{"compound": "bare AlN(10-10) surface", "system": "C atom (in CH3; bonded to 3 H, and to Al of the surface; one of 2 alike) of reacted GaMe3 (split into CH3Ga (on Al and N) and 2 × CH3 (on Al)), surface coverage 1.08 nm⁻²", "method": "r2SCAN+rVV10", "remark": "other products may be lower", "min. C-H bond distance [angstrom]": 1.09, "longest C–H bond length [angstrom]": 1.10, "adsorbate–substrate bond distance d(C–Al) [angstrom]": 1.99, "height relative to the topmost heavy atom of the surface before adsorption [angstrom]": 2.1}
{"compound": "Mo(110), with half a layer of O in threefold hollows (2×1)", "system": "C atom (bonded to 2 H, C and Al; C-C 1.53 Å, C-Al 2.03 Å) of intact adsorbed AlEt3, coverage 0.89 per nm²", "method": "r2SCAN+rVV10", "remark": "at best metastable, as a reacted form is lower", "min. C-H bond distance [angstrom]": 1.10, "longest C–H bond length [angstrom]": 1.12, "height relative to the topmost heavy atom of the surface before adsorption [angstrom]": 1.6}
{"compound": "Ru(0001)-(2×2) with 0.25 ML of O in hcp sites", "system": "C atom (in C9H9O3Ru; bonded to 2 H, C and Ru; C-C 1.42 Å, C-Ru 2.25 Å) of the adsorbed product of the step Ru(dmbd)(CO)3 → C9H9O3Ru* + H* (Ru(dmbd)(CO)3 dissociates at a C-H bond of one of the diene's methyls; dmbd = 2,3-dimethylbutadiene), surface coverage 0.99 nm⁻²", "method": "r2SCAN+rVV10", "remark": "the product may have lower forms", "min. C-H bond distance [angstrom]": 1.08, "longest C–H bond length [angstrom]": 1.09, "height relative to the topmost heavy atom of the surface before adsorption [angstrom]": 3.3}
{"compound": "gaseous tetrakis(ethylmethylamido)tin (Sn(NEtMe)4)", "system": "C atom (bonded to 2 H, N and C; one of 4 alike), isolated molecule", "method": "r2SCAN+rVV10", "min. C-H bond distance [angstrom]": 1.09, "longest C–H bond length [angstrom]": 1.10, "d(C–N) [angstrom]": 1.45, "carbon–carbon bond length [angstrom]": 1.52}
{"compound": "dried amorphous SiO2, with strained, exposed Si and 1.4 free OH per nm²", "system": "C atom (in C2H6N; bonded to 3 H and N; one of 2 alike) of reacted SiH(NMe2)3 (split into C4H13N2Si (on O) and C2H6N (on Si)), coverage 0.69 per nm²", "method": "r2SCAN+rVV10", "remark": "one small patch, and a learned potential made the glass; the surface is metastable, as it has a lower form; other products may be lower", "min. C-H bond distance [angstrom]": 1.09, "longest C–H bond length [angstrom]": 1.10, "d(C–N) [angstrom]": 1.45, "height relative to the topmost heavy atom of the surface before adsorption [angstrom]": 0.5}
{"compound": "Al₂O₃ (amorphous, 7.2 surface OH per nm²)", "system": "C atom (in C12H31N4W; bonded to 3 H and N; 0.6 Å above the adsorbate-free surface's top heavy atom; one of 3 alike) of reacted W(NtBu)2(NMe2)2 (turned into C12H31N4W (with H from the slab, on O)), surface coverage 0.45 nm⁻²", "method": "r2SCAN+rVV10", "remark": "one small patch, and a learned potential made the glass; the surface is metastable, as it has a lower form; other products may be lower", "min. C-H bond distance [angstrom]": 1.09, "longest C–H bond length [angstrom]": 1.10, "d(C–N) [angstrom]": 1.47}
{"compound": "bare RuAl(110)", "system": "C atom (bonded to 3 H and N) of intact adsorbed HNEtMe, coverage 1.00 per nm²", "method": "r2SCAN+rVV10", "min. C-H bond distance [angstrom]": 1.09, "longest C–H bond length [angstrom]": 1.10, "d(C–N) [angstrom]": 1.48, "height relative to the topmost heavy atom of the surface before adsorption [angstrom]": 3.0}
{"compound": "bare a-InGaZnO₄", "system": "C atom (bonded to 3 H and Zn, and to Zn of the surface) of intact adsorbed ZnMe2, surface coverage 0.86 nm⁻²", "method": "r2SCAN+rVV10", "remark": "one small patch, and a learned potential made the glass; at best metastable, as a reacted form is lower", "min. C-H bond distance [angstrom]": 1.09, "longest C–H bond length [angstrom]": 1.10, "d(C–Zn) [angstrom]": 2.10, "adsorbate–substrate bond distance d(C–Zn) [angstrom]": 2.13, "height relative to the topmost heavy atom of the surface before adsorption [angstrom]": 0.5}
{"compound": "uncovered (111) face of rhodium", "system": "C atom (in C4H13NSi2; bonded to 3 H and Si; one of 4 alike) of reacted SiMe3(NHSiMe3) (split into C4H13NSi2 (on Rh) and 2 × CH3 (on Rh)), surface coverage 1.01 nm⁻²", "method": "r2SCAN+rVV10", "remark": "other products may be lower", "min. C-H bond distance [angstrom]": 1.09, "longest C–H bond length [angstrom]": 1.10, "d(C–Si) [angstrom]": 1.86, "height relative to the topmost heavy atom of the surface before adsorption [angstrom]": 3.6}
{"compound": "gaseous (1,5-cyclooctadiene)(ethylcyclopentadienyl)iridium (Ir(EtCp)(cod))", "system": "C atom (bonded to 2 H and 2 C; C-C 1.50 to 1.52 Å), gas phase, single molecule", "method": "r2SCAN+rVV10", "min. C-H bond distance [angstrom]": 1.09, "longest C–H bond length [angstrom]": 1.10}
{"compound": "adsorbate-free β-Si₃N₄(0001)", "system": "C atom (in C4H11NSi; bonded to 2 H and Si, and to Si of the surface) of reacted SiMe3(NMe2) (split into C4H11NSi (on N and Si), H (on N) and CH3 (on Si)), surface coverage 0.67 nm⁻²", "method": "r2SCAN+rVV10", "remark": "the surface is metastable, as it has a lower form; other products may be lower", "min. C-H bond distance [angstrom]": 1.09, "longest C–H bond length [angstrom]": 1.10, "d(C–Si) [angstrom]": 1.95, "adsorbate–substrate bond distance d(C–Si) [angstrom]": 1.92, "height relative to the topmost heavy atom of the surface before adsorption [angstrom]": 1.2}
{"compound": "hydroxylated m-HfO₂(001) slab with 7.6 bridge-bonded OH per nm² of surface", "system": "C atom (in C6H16HfN2; bonded to 3 H and N; one of 2 alike) of the adsorbed product of the step O-H* + O-Hf(NEtMe)3* → (O)2Hf(NEtMe)2* + HNEtMe (earlier: Hf(NEtMe)4 binds at O-H and loses NEtMe as HNEtMe), surface coverage 0.95 nm⁻²", "method": "r2SCAN+rVV10", "remark": "the product may have lower forms", "min. C-H bond distance [angstrom]": 1.09, "longest C–H bond length [angstrom]": 1.10, "d(C–N) [angstrom]": 1.46, "height relative to the topmost heavy atom of the surface before adsorption [angstrom]": 1.7}
{"compound": "bare W(110)", "system": "C atom (in CH3; bonded to 3 H, and to 3 W of the surface) of the adsorbed product of the step SiMe3* → SiMe2* + Me* (earlier: SiMe3(NMe2) dissociates at its bond to NMe2), coverage 0.88 per nm²", "method": "r2SCAN+rVV10", "remark": "the product may have lower forms", "min. C-H bond distance [angstrom]": 1.11, "longest C–H bond length [angstrom]": 1.13, "min. C-W bond length (to surface) [angstrom]": 2.25, "d_max(C–W_surf) [angstrom]": 2.46, "height relative to the topmost heavy atom of the surface before adsorption [angstrom]": 1.7}
{"compound": "adsorbate-free CoSi₂(111) cut to expose an intact Si-Co-Si sandwich layer", "system": "C atom (bonded to 2 H, C and Al; one of 2 alike) of intact adsorbed AlEt3, surface coverage 0.91 nm⁻²", "method": "r2SCAN+rVV10", "remark": "at best metastable, as a reacted form is lower", "min. C-H bond distance [angstrom]": 1.09, "longest C–H bond length [angstrom]": 1.10, "carbon–carbon bond length [angstrom]": 1.53, "d(C–Al) [angstrom]": 1.99, "height relative to the topmost heavy atom of the surface before adsorption [angstrom]": 3.2}
{"compound": "hydroxylated m-ZrO₂(-111) slab with 4.5 bridge-bonded OH per nm² of surface", "system": "C atom (in C12H33HfN4; bonded to 3 H and N; one of 4 alike) of reacted Hf(NEtMe)4 (turned into C12H33HfN4 (with H from the slab, on O and Zr)), surface coverage 0.75 nm⁻²", "method": "r2SCAN+rVV10", "remark": "other products may be lower", "min. C-H bond distance [angstrom]": 1.09, "longest C–H bond length [angstrom]": 1.10, "d(C–N) [angstrom]": 1.46, "height relative to the topmost heavy atom of the surface before adsorption [angstrom]": 4.7}
{"compound": "bare Co(0001)", "system": "C atom (bonded to 3 H and C) of intact adsorbed MeCHO, coverage 1.19 per nm²", "method": "r2SCAN+rVV10", "min. C-H bond distance [angstrom]": 1.09, "longest C–H bond length [angstrom]": 1.10, "carbon–carbon bond length [angstrom]": 1.49, "height relative to the topmost heavy atom of the surface before adsorption [angstrom]": 2.9}
{"compound": "gaseous methylhydrazine (MeNHNH2)", "system": "C atom (bonded to 3 H and N), gas phase, single molecule", "method": "r2SCAN+rVV10", "min. C-H bond distance [angstrom]": 1.09, "longest C–H bond length [angstrom]": 1.10, "d(C–N) [angstrom]": 1.45}
{"compound": "bare, unpassivated (101) surface of the anatase polymorph of TiO₂", "system": "C atom (in C3H9Si; bonded to 3 H and Si; one of 3 alike) of the adsorbed product of the step SiMe3(NMe2) → SiMe3* + NMe2*, surface coverage 0.86 nm⁻²", "method": "r2SCAN+rVV10", "remark": "the product may have lower forms", "min. C-H bond distance [angstrom]": 1.09, "longest C–H bond length [angstrom]": 1.10, "d(C–Si) [angstrom]": 1.87, "height relative to the topmost heavy atom of the surface before adsorption [angstrom]": 2.1}